Calculated properties

| Formula | Symmetry | Theory | Bulk modulus B0 [GPa] |
|---|---|---|---|
| tetragonal Cu4IBr2Cl | P-42m | r2SCAN+rVV10 | 53 |
| BaHgO2 | P63/mmc | r2SCAN meta-GGA | 52 |
| CrVO4-type GaPO4 | Cmcm | r2SCAN meta-GGA | 123 |
| trigonal GdAl2Si2C4 | P-3m1 | r2SCAN meta-GGA | 184 |
| VMn2Sb3 | P63/mcm | r2SCAN meta-GGA | 65 |
| trigonal AgPdTe2 | P-3m1 | r2SCAN+rVV10 | 86 |
| orthorhombic Au2PdSn | Pmmn | r2SCAN meta-GGA | 135 |
| tetragonal LaPt3P | P4/nmm | r2SCAN meta-GGA | 163 |